Calculated properties

According to DFT (PBEsol), Cs2RuCl5Br [I4mm] (uniaxial [100] strain of +1.5%, laterally clamped) has a mean density of states in a window of roughly ±0.2 eV centred on E_F of 0.743 states/eV per atom, a degree of spin polarisation around E_F of -100 %, a maximum local spin moment of 1.218 μB, an E_strained − E_unstrained of 0.456 meV atom⁻¹ and a uniaxial normal stress (compression negative) of 0.299 GPa.
According to WC, ordered Ge0.8Si0.2C [Cm] (+1.5% [010] uniaxial strain) (remark: doubtful) has a mean density of states in a window of roughly ±0.2 eV centred on E_F of 0.094 states/eV per atom.
At the DFT (PBEsol) level, ordered La2Co2Al0.5Ga0.5 [C2] shows a mean density of states in a window of roughly ±0.2 eV centred on E_F of 0.855 states/eV per atom.
At the AM05 level, CaScZn2Ge2 [P-3m1] (cell parameters taken from CaScCu2Ge2) shows a mean density of states in a window of roughly ±0.2 eV centred on E_F of 0.377 states/eV per atom.
According to hybrid DFT (HSE06), Eu2Zn7Al [P-4m2] (remark: doubtful) has a mean density of states in a window of roughly ±0.2 eV centred on E_F of 0.469 states/eV per atom and a degree of spin polarisation around E_F of -1.44 %.
At the DFT (PBEsol) level, TiMoN2 [P6_3/mmc] (under +0.75% shear between [1-100] and [0001]) shows a mean density of states in a window of roughly ±0.2 eV centred on E_F of 0.408 states/eV per atom, an E_strained − E_unstrained of 0.395 meV atom⁻¹ and a shear stress σ_s of 1.767 GPa.
According to DFT (r2SCAN), Ge7C [P-43m] (+0.8% isotropic strain within the (111) plane) has a mean density of states in a window of roughly ±0.2 eV centred on E_F of 0.071 states/eV per atom, an E_strained − E_unstrained of 1.440 meV atom⁻¹ and an avg. in-plane stress (+ = tension) of 1.544 GPa.
At the hybrid DFT (HSE06) level, TaPdTe4 [Cm] shows a mean density of states in a window of roughly ±0.2 eV centred on E_F of 0.431 states/eV per atom.
At the DFT (r2SCAN) level, Ir4Mg3Si [I4/mmm] (cell parameters taken from Ir4Zn3Si) shows a mean density of states in a window of roughly ±0.2 eV centred on E_F of 0.264 states/eV per atom, a G_Hill of 128.7 GPa, a polycrystalline Young's modulus (Hill) of 328.3 GPa, a single-crystal elastic constant C11 of 431.0 GPa, a single-crystal elastic constant C12 of 153.7 GPa and a single-crystal elastic constant C13 of 162.6 GPa.
According to DFT (r2SCAN), ZrRuSi [P-62m] has a mean density of states in a window of roughly ±0.2 eV centred on E_F of 0.428 states/eV per atom.
At the DFT (r2SCAN) level, VGaO2 [R-3m] shows a mean density of states in a window of roughly ±0.2 eV centred on E_F of 0.651 states/eV per atom and a mean Fermi velocity ⟨v_F⟩ of 3.043 10⁵ m/s.
According to TPSS, BaAuP [P-6m2] (+1.5% uniaxial strain along [0001]) has a mean density of states in a window of roughly ±0.2 eV centred on E_F of 0.178 states/eV per atom.